Calculated properties

Crystal & Space group & Functional & Bulk modulus [GPa] \\
\hline
Zr15WO32 & P1 & DFT (r2SCAN) & 201 \\